- MgMn4O8 [C2/m, #12]: HSE06 calculated minimum direct band gap 2.80 eV